- trigonal V$_{2}$NbTa$_{2}$N$_{5}$ (space group P3m1): PET-OMAD-S (machine-learned potential) bulk modulus 311 GPa
- half-Heusler CoTiAs, at p = 4 GPa: DFT-r2SCAN (remark: without LO-TO splitting) top optical phonon 303 cm-1
- rhombohedral Al$_{4}$GaN$_{5}$ (space group R3m), at p = 8 GPa: WC theoretical smallest direct gap 3.586 eV
- monoclinic Sb$_{4}$S$_{5}$ (space group P2$_{1}$): optB86b-vdW theoretical band gap 1.41 eV
- Sr3AlO (space group Pm-3m): PET-OMAD-S (machine-learned potential) longitudinal speed of sound in a polycrystal 4.585 km/s, transverse speed of sound in a polycrystal 2.759 km/s, elastic Debye temperature 304.4 K
- CaB2GeO6 (space group R-3): optB88-vdW volume 10.2 Å³/atom
- orthorhombic Nb$_{2}$Ta$_{2}$CN$_{3}$ (space group Pmm2): DFT-PBEsol density of states within about 0.2 eV of the Fermi level 0.407 states/eV per atom, shear modulus (Hill average) 214.6 GPa, Young's modulus (Hill average) 530.4 GPa, Poisson's ratio (Hill average) 0.236, longitudinal speed of sound in a polycrystal 7.322 km/s, transverse speed of sound in a polycrystal 4.304 km/s
- trigonal HfZr$_{2}$C$_{2}$N (space group P$\bar{3}$m1): vdW-DF-cx density of states within about 0.2 eV of the Fermi level 0.176 states/eV per atom
- Hf2WAu (space group Cmmm): PET-MAD-S 1.6 (machine-learned potential) highest zone-centre vibration of the computed cell 169.3 cm⁻¹
- triclinic GaPSSe$_{3}$ (space group P1): PET-MAD-S 1.6 (machine-learned potential) energy of formation -0.41 eV/atom
- PbZn3Se4 (space group P-43m): DFT-HSE06 theoretical band gap 0.90 eV
- rhombohedral SbP$_{3}$ (space group R3): DFT-r2SCAN lattice constant a 8.462 Å, lattice constant c 4.489 Å, density 3.842 g/cm³, mean distance to the nearest neighbour 2.320 Å, mean distance from Sb to its 3 nearest neighbours 2.608 Å
- tetragonal VNbSi (space group P4/nmm): PBEsol+SOC theoretical band gap 0.00 eV
- ScPdNiIn (space group F-43m): DFT (LDA) theoretical band gap 0.00 eV
- tetragonal In$_{4}$AgCu (space group P4/mmm): HSEsol lowest optical phonon at the zone centre (negative if imaginary) 71.13 cm⁻¹
- monoclinic TeSe$_{2}$ (space group C2), uniaxial [010] strain of +1.6%: HSE06+D3 lowest optical phonon at the zone centre (negative if imaginary) 93.60 cm⁻¹